Relaxed structures from a DFT study of interstitial H near the interface of SiO2 on the polar faces of 4H-SiC (model 3)

They can include metastable forms and reference structures, such as a clean host or a free molecule. Learned potentials proposed many of the starting structures, and made any amorphous part.

A periodic cell (C91H9O62Si119, net moment 1 μB), relaxed in r2SCAN:
281
Lattice="11.0972 0 0 -0.4268 11.089 0 -0.2774 0.1456 26.3739" pbc="T T T"
C 4.127 4.492 0.604
C 3.273 7.481 0.585
C 0.038 0.048 0.747
C 8.033 0.785 0.67
C 5.031 1.521 0.695
C 1.96 2.179 0.746
C 10.131 3.008 0.725
C 7.138 3.761 0.675
C 1.156 5.216 0.74
C 5.508 9.642 0.675
C 9.299 5.963 0.789
C 6.314 6.705 0.758
C 0.334 8.169 0.787
C 8.509 8.98 0.818
C 2.416 10.406 0.838
Si 3.717 2.747 1.23
Si 9.773 1.259 1.272
Si 6.739 2.024 1.306
Si 0.727 3.493 1.331
Si 8.851 4.238 1.319
Si 5.852 4.977 1.303
Si 2.867 5.735 1.262
Si 8.03 7.2 1.34
Si 5.013 7.937 1.297
Si 4.189 10.881 1.28
Si -0.103 6.452 1.364
Si 2.03 8.653 1.371
Si 10.23 9.441 1.403
Si 7.174 10.181 1.368
Si 1.626 0.539 1.617
C 9.732 1.27 3.198
C 6.729 2.016 3.197
C 3.724 2.755 3.161
C 0.749 3.493 3.226
C 8.857 4.231 3.213
C 5.862 4.975 3.193
C 2.887 5.725 3.175
C -0.095 6.454 3.248
C 8.019 7.211 3.227
C 5.011 7.935 3.195
C 7.167 10.158 3.24
C 4.171 10.883 3.196
C 2.041 8.66 3.258
C 10.178 9.42 3.281
C 1.616 0.538 3.407
Si 6.303 0.293 3.847
Si 8.442 2.503 3.835
Si 5.439 3.25 3.817
Si 2.461 3.995 3.825
Si 7.579 5.469 3.836
Si 4.586 6.209 3.829
Si 6.726 8.426 3.847
Si 3.346 1.042 3.883
Si 0.313 1.787 3.904
Si 10.568 4.73 3.858
Si 1.613 6.938 3.869
Si 9.728 7.69 3.877
Si 3.745 9.163 3.859
Si 0.77 9.88 3.943
Si 8.882 10.647 3.872
C 6.305 0.287 5.741
C 8.441 2.505 5.735
C 5.446 3.249 5.719
C 2.466 3.993 5.731
C 7.582 5.469 5.733
C 4.591 6.21 5.728
C 6.725 8.421 5.742
C 3.333 1.038 5.771
C 0.324 1.781 5.785
C 10.576 4.732 5.754
C 1.615 6.944 5.763
C 9.724 7.688 5.769
C 3.744 9.166 5.756
C 0.765 9.894 5.817
C 8.873 10.64 5.765
Si 1.615 0.546 6.406
Si 9.717 1.278 6.385
Si 6.728 2.015 6.352
Si 3.746 2.767 6.37
Si 0.762 3.507 6.386
Si 8.868 4.236 6.359
Si 5.87 4.977 6.35
Si 2.892 5.714 6.376
Si -0.091 6.457 6.39
Si 8.012 7.193 6.37
Si 5.018 7.929 6.372
Si 2.045 8.662 6.411
Si 10.147 9.408 6.414
Si 7.16 10.142 6.372
Si 4.176 10.887 6.385
C 6.726 2.011 8.235
C 8.877 4.24 8.241
C 5.868 4.977 8.238
C 1.61 0.546 8.301
C 9.721 1.272 8.262
C 3.739 2.764 8.253
C 0.767 3.505 8.277
C 2.888 5.716 8.268
C -0.085 6.467 8.282
C 8.019 7.195 8.255
C 5.015 7.925 8.262
C 2.041 8.667 8.301
C 10.15 9.412 8.306
C 7.162 10.132 8.261
C 4.168 10.884 8.267
Si 7.161 3.745 8.841
Si 10.994 0.05 8.935
Si 8.013 0.774 8.868
Si 5.009 1.528 8.877
Si 2.046 2.275 8.923
Si 10.152 2.996 8.88
Si 4.159 4.481 8.892
Si 1.186 5.231 8.917
Si 9.304 5.971 8.886
Si 6.313 6.704 8.873
Si 3.312 7.43 8.926
Si 0.335 8.188 8.95
Si 8.448 8.908 8.925
Si 5.45 9.649 8.889
Si 2.463 10.394 8.922
C 8.007 0.762 10.741
C 7.166 3.747 10.705
C 4.999 1.527 10.761
C 2.049 2.281 10.833
C 10.153 2.985 10.76
C 4.151 4.482 10.786
C 1.181 5.234 10.818
C 9.322 5.975 10.772
C 6.322 6.707 10.753
C 3.304 7.426 10.838
C 8.46 8.898 10.841
C 5.447 9.642 10.775
C 2.46 10.399 10.817
C -0.536 11.146 10.848
C 0.341 8.202 10.872
Si 6.727 2.014 11.292
Si 8.884 4.239 11.319
Si 5.88 4.978 11.315
Si 1.611 0.552 11.448
Si 9.671 1.285 11.434
Si 0.744 3.508 11.42
Si 8.028 7.152 11.444
Si 5.028 7.912 11.399
Si 7.159 10.131 11.396
Si 4.176 10.884 11.399
Si 3.765 2.772 11.474
Si 2.877 5.694 11.481
Si -0.082 6.471 11.47
Si 2.055 8.69 11.499
Si 10.154 9.43 11.524
C 6.721 1.994 13.103
C 8.911 4.25 13.142
C 5.862 4.983 13.132
C 1.612 0.585 13.332
C 0.714 3.514 13.301
C 5.034 7.878 13.274
C 7.145 10.107 13.272
C 4.196 10.879 13.284
C 9.619 1.295 13.362
C 2.872 5.672 13.441
C -0.057 6.483 13.391
C 8.033 7.107 13.373
C 2.087 8.718 13.435
C 3.798 2.778 13.456
C 10.161 9.457 13.489
Si 6.329 0.33 13.783
Si 3.367 1.021 13.927
Si 0.245 1.791 13.853
Si 8.289 2.65 13.87
Si 5.653 3.297 13.9
Si 10.519 4.755 13.896
Si 7.542 5.262 13.892
Si 4.639 6.136 13.872
Si 6.745 8.349 13.855
Si 1.657 6.991 14.038
Si 9.722 7.679 14.027
Si 3.86 9.157 13.973
Si 8.784 10.657 14.009
Si 2.394 3.911 14.051
Si 0.814 9.989 14.079
C 7.17 3.725 15.12
O 6.45 0.55 15.4
O 0.098 1.86 15.466
O 10.217 4.823 15.529
O 4.861 5.936 15.484
H 9.709 7.645 15.51
O 6.707 8.249 15.482
O 3.432 0.844 15.551
O 4.228 9.14 15.608
O 8.462 10.672 15.645
O 2.056 3.632 15.686
O 1.781 7.186 15.674
O 1.027 10.238 15.726
H 7.175 3.719 16.205
Si 1.021 2.641 16.533
Si 5.551 8.741 16.506
Si 7.113 11.097 16.464
Si 2.413 0.163 16.606
Si 10.522 4.876 17.114
Si 4.718 6.038 17.081
Si 1.875 6.746 17.227
O 6.301 9.947 17.293
O 1.714 1.44 17.35
O 7.919 1.196 17.474
O 0.011 3.422 17.526
O 0.599 5.866 17.512
O 3.183 5.855 17.496
O 5.212 7.526 17.519
O 5.523 4.853 17.804
O 2.747 10.529 17.821
O 9.334 5.486 18.038
O 1.847 7.861 18.396
Si 7.619 1.662 18.97
O 7.055 3.174 19.018
Si 5.742 4.097 19.214
O 10.539 7.639 19.434
Si 2.61 10.523 19.435
Si 9.652 6.263 19.456
O 4.486 3.168 19.643
O 6.548 0.676 19.7
Si 0.946 8.207 19.71
O 9.016 1.605 19.789
O 1.187 9.817 19.848
O 3.862 9.607 19.928
O 8.206 6.674 20.029
O 3.091 0.928 20.072
O 6.002 5.217 20.347
O 10.446 5.165 20.364
O 5.915 7.873 20.508
Si 3.868 2.171 20.774
Si 6.796 6.55 20.796
Si 4.811 8.929 21.048
O 1.433 7.58 21.133
Si 6.302 0.597 21.314
Si 9.074 1.687 21.396
O 5.048 1.538 21.689
O 2.933 3.028 21.769
O 9.442 3.182 21.842
Si 10.379 4.492 21.831
O 5.609 10.155 21.766
O 10.142 0.649 22.011
O 7.625 1.238 21.993
O 2.847 5.674 22.101
O 3.861 8.112 22.059
Si 2.517 7.252 22.291
O 7.118 6.381 22.378
O 0.718 4.149 22.456
Si 2.32 4.24 22.636
H -0.356 8.364 22.676
O 9.66 5.562 22.784
O 8.689 9.657 23.261
Si 8.269 5.995 23.436
Si 9.496 11.054 23.451
O 2.036 7.581 23.844
O -0.132 10.995 24.122
O 2.72 4.178 24.221
O 8.67 7.282 24.31
Si 8.043 8.738 24.427
O 9.043 0.846 24.474
O 7.79 4.902 24.499
O 6.439 8.599 24.534
O 5.293 4.141 24.606
O 7.136 2.424 24.665
O 3.955 9.117 24.688
O 5.974 11.092 24.663
O 4.089 6.406 24.763
Si 3.173 7.729 25.048
Si 3.929 4.822 25.113
Si 7.599 0.989 25.192
Si 6.769 3.876 25.196
Si 5.384 9.671 25.195
Si 0.822 0.382 25.564
O 1.363 1.957 25.7
O 8.534 9.439 25.791
O 1.747 10.54 25.787
H 4.761 1.649 25.97
H 9.886 3.176 26.001
H 0.825 5.356 26.015
H 6.055 6.848 26.037
H 9.057 6.123 26.074
H 0.055 8.326 26.063

A periodic cell (C91H9O62Si119, net moment 1 μB), relaxed in r2SCAN:
281
Lattice="11.0972 0 0 -0.4268 11.089 0 -0.2774 0.1456 26.3739" pbc="T T T"
C 4.116 4.499 0.597
C 3.264 7.487 0.577
C 0.029 0.054 0.74
C 8.024 0.791 0.664
C 5.021 1.528 0.689
C 1.95 2.185 0.74
C 10.121 3.014 0.718
C 7.127 3.767 0.669
C 1.146 5.223 0.734
C 5.5 9.649 0.668
C 9.289 5.97 0.782
C 6.304 6.711 0.75
C 0.324 8.175 0.781
C 8.501 8.986 0.813
C 2.407 10.412 0.832
Si 3.708 2.754 1.224
Si 9.764 1.265 1.266
Si 6.73 2.03 1.3
Si 0.718 3.499 1.324
Si 8.841 4.244 1.312
Si 5.842 4.984 1.296
Si 2.857 5.742 1.255
Si 8.021 7.206 1.334
Si 5.003 7.943 1.29
Si 4.181 10.887 1.273
Si -0.112 6.458 1.357
Si 2.021 8.659 1.364
Si 10.221 9.447 1.398
Si 7.165 10.187 1.361
Si 1.617 0.546 1.611
C 9.723 1.276 3.192
C 6.72 2.022 3.19
C 3.716 2.761 3.155
C 0.74 3.499 3.219
C 8.848 4.237 3.206
C 5.852 4.981 3.186
C 2.877 5.731 3.168
C -0.104 6.46 3.242
C 8.009 7.217 3.22
C 5.002 7.941 3.188
C 7.158 10.164 3.233
C 4.162 10.889 3.189
C 2.032 8.666 3.252
C 10.17 9.425 3.275
C 1.607 0.543 3.401
Si 6.294 0.298 3.841
Si 8.433 2.509 3.828
Si 5.43 3.256 3.811
Si 2.452 4.001 3.818
Si 7.57 5.475 3.829
Si 4.577 6.215 3.823
Si 6.716 8.432 3.84
Si 3.337 1.048 3.877
Si 0.305 1.793 3.898
Si 10.559 4.736 3.851
Si 1.604 6.944 3.863
Si 9.719 7.696 3.871
Si 3.736 9.169 3.852
Si 0.761 9.886 3.937
Si 8.873 10.653 3.865
C 6.296 0.293 5.735
C 8.432 2.51 5.728
C 5.437 3.255 5.712
C 2.457 3.999 5.724
C 10.567 4.738 5.747
C 7.573 5.474 5.726
C 4.582 6.215 5.721
C 6.716 8.426 5.735
C 3.735 9.172 5.749
C 3.324 1.044 5.764
C 0.316 1.786 5.778
C 1.606 6.949 5.757
C 9.715 7.694 5.763
C 0.756 9.9 5.811
C 8.864 10.646 5.758
Si 6.719 2.021 6.345
Si 5.861 4.982 6.343
Si 1.606 0.552 6.399
Si 9.708 1.283 6.379
Si 3.737 2.772 6.363
Si 0.753 3.513 6.379
Si 8.859 4.242 6.352
Si 2.883 5.719 6.369
Si -0.1 6.463 6.383
Si 8.003 7.199 6.363
Si 5.009 7.934 6.366
Si 2.036 8.668 6.404
Si 10.139 9.413 6.407
Si 7.152 10.147 6.365
Si 4.167 10.892 6.378
C 6.717 2.016 8.228
C 3.73 2.77 8.246
C 8.868 4.245 8.234
C 5.86 4.983 8.231
C 8.01 7.2 8.248
C 1.602 0.552 8.294
C 9.713 1.278 8.255
C 0.758 3.511 8.27
C 2.88 5.721 8.262
C -0.094 6.472 8.275
C 5.007 7.931 8.256
C 2.032 8.672 8.295
C 10.141 9.417 8.299
C 7.153 10.138 8.254
C 4.159 10.889 8.261
Si 7.153 3.75 8.834
Si 10.986 0.055 8.929
Si 8.005 0.779 8.861
Si 5 1.534 8.869
Si 2.037 2.28 8.916
Si 10.143 3.001 8.873
Si 4.15 4.487 8.885
Si 1.177 5.236 8.91
Si 9.296 5.976 8.879
Si 6.305 6.709 8.866
Si 3.303 7.436 8.92
Si 0.326 8.193 8.943
Si 8.44 8.913 8.918
Si 5.441 9.654 8.883
Si 2.454 10.399 8.915
C 7.999 0.767 10.734
C 7.158 3.752 10.698
C 6.314 6.712 10.746
C 10.979 0.062 10.841
C 4.991 1.532 10.754
C 2.041 2.286 10.826
C 10.145 2.99 10.753
C 4.143 4.487 10.779
C 1.172 5.239 10.811
C 9.314 5.98 10.766
C 3.295 7.431 10.831
C 8.451 8.903 10.834
C 5.439 9.647 10.768
C 2.451 10.404 10.81
C 0.332 8.207 10.865
Si 6.718 2.019 11.285
Si 8.876 4.244 11.312
Si 5.871 4.983 11.308
Si 1.603 0.557 11.441
Si 9.663 1.29 11.428
Si 0.736 3.513 11.413
Si 8.02 7.157 11.438
Si 5.02 7.917 11.392
Si 7.151 10.136 11.389
Si 4.168 10.889 11.392
Si 3.757 2.777 11.467
Si 2.869 5.699 11.474
Si -0.09 6.476 11.464
Si 2.046 8.695 11.492
Si 10.146 9.435 11.517
C 6.713 1.998 13.096
C 8.903 4.255 13.135
C 5.854 4.987 13.125
C 1.604 0.589 13.325
C 0.706 3.519 13.294
C 5.026 7.883 13.267
C 7.137 10.111 13.264
C 4.188 10.884 13.275
C 9.61 1.3 13.355
C 3.79 2.783 13.448
C 2.864 5.677 13.435
C -0.065 6.488 13.385
C 8.025 7.112 13.367
C 2.078 8.723 13.428
C 10.153 9.461 13.483
Si 6.32 0.334 13.774
Si 0.237 1.796 13.846
Si 6.737 8.354 13.848
Si 3.359 1.026 13.919
Si 8.281 2.655 13.863
Si 5.645 3.302 13.893
Si 10.511 4.76 13.889
Si 7.534 5.267 13.885
Si 4.631 6.14 13.865
Si 2.386 3.915 14.044
Si 1.649 6.996 14.033
Si 9.713 7.684 14.02
Si 3.852 9.162 13.966
Si 8.775 10.662 14.002
Si 0.806 9.994 14.072
C 7.161 3.73 15.113
O 6.44 0.554 15.392
O 3.425 0.85 15.543
O 0.091 1.864 15.46
O 10.21 4.825 15.522
O 4.855 5.94 15.477
H 9.7 7.65 15.503
O 6.699 8.254 15.475
O 4.219 9.145 15.6
O 8.453 10.677 15.637
O 2.049 3.636 15.679
O 1.778 7.191 15.669
O 1.02 10.242 15.719
H 7.167 3.723 16.198
Si 1.015 2.644 16.526
Si 5.541 8.745 16.499
Si 7.103 11.101 16.456
Si 2.406 0.167 16.598
Si 10.516 4.879 17.107
Si 4.712 6.041 17.074
Si 1.871 6.749 17.222
O 1.707 1.443 17.343
O 6.292 9.951 17.286
O 7.906 1.201 17.464
O 0.006 3.426 17.52
O 0.592 5.871 17.503
O 3.177 5.854 17.488
O 5.202 7.531 17.512
O 5.52 4.859 17.798
O 2.744 10.535 17.811
O 9.327 5.485 18.031
O 1.849 7.86 18.395
Si 7.609 1.663 18.962
O 7.051 3.178 19.015
Si 5.739 4.102 19.208
Si 9.642 6.272 19.444
O 10.534 7.645 19.401
Si 2.601 10.531 19.424
O 4.481 3.175 19.635
O 6.536 0.678 19.692
Si 0.935 8.216 19.698
O 9.007 1.596 19.778
O 1.175 9.827 19.829
O 3.85 9.614 19.922
O 8.195 6.69 20.01
O 3.083 0.936 20.063
O 6 5.222 20.341
O 10.433 5.184 20.365
O 5.901 7.877 20.502
Si 3.862 2.178 20.766
Si 6.79 6.559 20.785
Si 4.797 8.933 21.042
O 1.408 7.602 21.133
Si 6.291 0.599 21.306
Si 9.065 1.688 21.385
O 5.04 1.543 21.681
O 2.93 3.039 21.76
O 9.424 3.187 21.819
Si 10.366 4.493 21.823
O 5.596 10.158 21.761
O 10.137 0.659 22.006
O 7.617 1.236 21.985
H 10.165 8.191 21.999
O 2.818 5.686 22.093
O 3.844 8.117 22.05
Si 2.494 7.264 22.286
O 0.705 4.138 22.442
O 7.121 6.392 22.366
Si 2.306 4.246 22.626
O 9.653 5.548 22.797
O 8.689 9.667 23.26
Si 8.262 6.003 23.432
Si 9.491 11.066 23.448
O 2.019 7.596 23.84
O -0.137 11.001 24.115
O 2.704 4.185 24.212
O 8.67 7.292 24.301
Si 8.04 8.746 24.422
O 9.037 0.857 24.469
O 7.764 4.922 24.498
O 6.436 8.606 24.526
O 5.277 4.14 24.6
O 7.131 2.433 24.657
O 3.95 9.121 24.679
O 5.968 11.099 24.656
O 4.074 6.41 24.753
Si 3.162 7.736 25.04
Si 3.914 4.827 25.105
Si 7.592 0.998 25.186
Si 6.754 3.883 25.191
Si 5.378 9.677 25.187
Si 0.815 0.387 25.558
O 1.355 1.963 25.694
O 8.527 9.446 25.787
O 1.74 10.545 25.781
H 4.752 1.656 25.963
H 9.877 3.182 25.994
H 0.815 5.363 26.008
H 6.045 6.854 26.029
H 9.048 6.13 26.068
H 0.046 8.332 26.057

A periodic cell (C91H9O62Si119, charge +1), relaxed in r2SCAN:
281
Lattice="11.0972 0 0 -0.4268 11.089 0 -0.2774 0.1456 26.3739" pbc="T T T"
C 4.103 4.514 0.611
C 3.251 7.502 0.592
C 0.017 0.066 0.743
C 8.009 0.805 0.668
C 5.008 1.539 0.696
C 1.939 2.199 0.75
C 10.107 3.027 0.725
C 7.109 3.775 0.687
C 1.132 5.235 0.742
C 5.488 9.658 0.664
C 9.276 5.981 0.79
C 6.29 6.722 0.754
C 0.311 8.186 0.79
C 8.49 9 0.813
C 2.394 10.422 0.837
Si 3.694 2.763 1.239
Si 9.751 1.278 1.275
Si 6.714 2.038 1.317
Si 0.704 3.51 1.335
Si 8.828 4.256 1.324
Si 5.83 4.997 1.314
Si 2.84 5.752 1.272
Si 8.009 7.219 1.34
Si 4.996 7.957 1.303
Si 4.166 10.899 1.28
Si -0.127 6.47 1.371
Si 2.002 8.675 1.381
Si 10.208 9.46 1.407
Si 7.153 10.199 1.367
Si 1.604 0.559 1.619
C 9.708 1.287 3.197
C 6.705 2.032 3.201
C 3.701 2.773 3.164
C 0.725 3.51 3.226
C 8.833 4.248 3.215
C 5.837 4.993 3.196
C 2.862 5.743 3.178
C 7.995 7.229 3.224
C 4.988 7.953 3.195
C 7.143 10.174 3.236
C 4.148 10.899 3.194
C -0.119 6.47 3.251
C 2.017 8.677 3.261
C 10.155 9.437 3.281
C 1.593 0.554 3.407
Si 6.279 0.308 3.85
Si 8.418 2.52 3.838
Si 5.416 3.266 3.823
Si 2.436 4.011 3.829
Si 7.556 5.487 3.839
Si 4.562 6.227 3.834
Si 6.703 8.443 3.848
Si 3.323 1.058 3.885
Si 0.289 1.804 3.907
Si 10.544 4.747 3.862
Si 1.588 6.955 3.874
Si 9.704 7.707 3.88
Si 3.721 9.18 3.862
Si 0.745 9.897 3.946
Si 8.857 10.664 3.873
C 6.28 0.303 5.742
C 8.416 2.521 5.736
C 5.421 3.265 5.721
C 2.441 4.009 5.732
C 7.557 5.485 5.734
C 4.566 6.226 5.729
C 6.701 8.437 5.741
C 3.308 1.054 5.771
C 0.299 1.796 5.785
C 10.551 4.748 5.755
C 1.59 6.959 5.765
C 9.698 7.704 5.77
C 3.719 9.182 5.756
C 0.74 9.91 5.818
C 8.848 10.656 5.764
Si 1.59 0.562 6.407
Si 9.692 1.293 6.387
Si 6.703 2.031 6.353
Si 3.721 2.782 6.371
Si 0.736 3.522 6.388
Si 8.843 4.251 6.36
Si 5.846 4.993 6.352
Si 2.866 5.729 6.378
Si -0.117 6.473 6.391
Si 7.987 7.209 6.371
Si 4.994 7.945 6.373
Si 2.02 8.678 6.412
Si 10.122 9.424 6.414
Si 7.135 10.157 6.373
Si 4.151 10.902 6.386
C 6.7 2.026 8.237
C 8.851 4.254 8.243
C 5.843 4.992 8.239
C 1.584 0.561 8.301
C 9.695 1.287 8.263
C 3.713 2.779 8.254
C 0.74 3.52 8.278
C 2.862 5.73 8.269
C -0.112 6.481 8.282
C 7.992 7.209 8.255
C 4.99 7.94 8.262
C 2.014 8.682 8.301
C 10.124 9.427 8.306
C 7.136 10.147 8.261
C 4.142 10.898 8.268
Si 7.136 3.76 8.842
Si 10.968 0.065 8.935
Si 7.987 0.789 8.868
Si 4.983 1.543 8.876
Si 2.019 2.29 8.923
Si 10.125 3.01 8.881
Si 4.133 4.495 8.89
Si 1.159 5.245 8.916
Si 9.277 5.985 8.886
Si 6.287 6.718 8.873
Si 3.286 7.445 8.924
Si 0.308 8.202 8.948
Si 8.422 8.922 8.924
Si 5.424 9.664 8.888
Si 2.436 10.409 8.92
C 7.981 0.775 10.742
C 7.14 3.76 10.709
C 10.96 0.071 10.848
C 4.972 1.54 10.762
C 2.022 2.295 10.835
C 10.126 2.999 10.764
C 4.125 4.495 10.785
C 1.153 5.247 10.818
C 9.294 5.988 10.774
C 6.295 6.72 10.753
C 3.276 7.44 10.836
C 8.432 8.91 10.839
C 5.42 9.656 10.774
C 2.431 10.413 10.816
C 0.313 8.215 10.871
Si 6.7 2.027 11.291
Si 8.858 4.252 11.322
Si 5.853 4.991 11.315
Si 1.582 0.566 11.445
Si 9.644 1.299 11.434
Si 0.716 3.523 11.42
Si 8 7.165 11.442
Si 5.001 7.925 11.396
Si 7.132 10.143 11.392
Si 4.147 10.896 11.394
Si 3.739 2.785 11.47
Si 2.851 5.707 11.472
Si -0.111 6.484 11.466
Si 2.026 8.704 11.493
Si 10.125 9.443 11.518
C 6.694 2.005 13.104
C 5.835 4.995 13.134
C 8.885 4.264 13.151
C 1.582 0.598 13.334
C 0.687 3.529 13.307
C 5.005 7.891 13.274
C 7.116 10.118 13.269
C 4.165 10.889 13.28
C 9.591 1.308 13.367
C 2.845 5.684 13.433
C -0.088 6.495 13.39
C 8.005 7.119 13.374
C 2.056 8.73 13.435
C 3.77 2.79 13.456
C 10.13 9.469 13.486
Si 6.297 0.339 13.772
Si 3.339 1.033 13.919
Si 0.216 1.806 13.854
Si 8.261 2.661 13.872
Si 5.625 3.308 13.899
Si 10.493 4.77 13.901
Si 7.513 5.276 13.893
Si 4.609 6.149 13.864
Si 6.717 8.361 13.851
Si 2.371 3.926 14.043
Si 1.628 6.999 14.015
Si 9.692 7.694 14.023
Si 3.83 9.168 13.969
Si 8.754 10.669 14.005
Si 0.78 10 14.069
C 7.14 3.737 15.123
O 6.401 0.544 15.393
O 3.401 0.854 15.547
O 0.075 1.888 15.474
O 4.813 5.947 15.485
H 9.684 7.66 15.508
O 6.676 8.257 15.481
O 10.205 4.852 15.551
O 4.189 9.142 15.612
O 8.428 10.68 15.644
O 2.04 3.662 15.691
O 1.755 7.172 15.662
O 0.983 10.247 15.725
H 7.145 3.724 16.208
Si 7.071 11.098 16.447
Si 1.013 2.662 16.528
Si 5.518 8.748 16.5
Si 2.369 0.18 16.585
Si 10.518 4.887 17.128
Si 4.697 6.046 17.078
Si 1.862 6.739 17.198
O 6.268 9.951 17.295
O 7.855 1.211 17.448
O 1.693 1.456 17.352
O 0.026 3.45 17.548
O 3.163 5.865 17.525
O 5.186 7.534 17.524
O 0.56 5.919 17.558
O 5.511 4.864 17.803
O 2.679 10.529 17.813
O 9.339 5.452 18.116
O 1.839 7.897 18.358
Si 7.582 1.652 18.949
O 7.055 3.18 19.035
Si 5.744 4.109 19.206
O 10.491 7.737 19.38
Si 2.653 10.562 19.416
Si 9.637 6.321 19.461
Si 0.894 8.291 19.584
O 6.499 0.693 19.702
O 8.991 1.528 19.743
O 4.481 3.196 19.652
O 3.928 9.655 19.842
O 1.267 9.806 19.949
O 3.103 0.95 20.072
O 8.211 6.704 20.074
O 6.005 5.233 20.339
O 10.581 5.414 20.484
O 5.895 7.875 20.555
Si 3.872 2.197 20.778
Si 6.785 6.554 20.822
Si 4.805 8.972 21.009
H 0.704 6.621 21.06
O 1.262 7.447 21.109
Si 6.285 0.627 21.32
Si 9.064 1.691 21.34
O 9.423 3.235 21.637
O 5.038 1.572 21.711
O 2.911 3.045 21.76
Si 10.359 4.509 21.846
O 5.573 10.181 21.774
O 3.708 8.185 21.919
O 10.144 0.715 22.019
O 7.622 1.267 21.972
O 2.759 5.681 22.096
O 7.098 6.37 22.397
Si 2.515 7.244 22.36
O 0.686 4.131 22.473
Si 2.29 4.214 22.663
O 9.622 5.515 22.838
O 8.721 9.68 23.245
Si 8.238 6.006 23.475
Si 9.489 11.097 23.454
O 1.994 7.63 23.848
O -0.139 11.034 24.115
O 2.698 4.182 24.228
O 8.681 7.317 24.281
Si 8.048 8.773 24.413
O 9.015 0.874 24.464
O 7.745 4.944 24.548
O 6.441 8.629 24.503
O 5.265 4.166 24.607
O 7.115 2.451 24.658
O 4.019 6.416 24.728
O 3.956 9.11 24.657
O 5.955 11.114 24.652
Si 3.904 4.835 25.133
Si 3.151 7.758 25.084
Si 7.574 1.015 25.195
Si 6.733 3.889 25.22
Si 5.377 9.687 25.187
Si 0.808 0.4 25.57
O 1.353 1.974 25.7
O 8.52 9.464 25.784
O 1.729 10.548 25.783
H 4.738 1.668 25.971
H 9.863 3.195 26
H 0.799 5.375 26.017
H 6.033 6.863 26.032
H 9.043 6.139 26.076
H 0.031 8.345 26.066
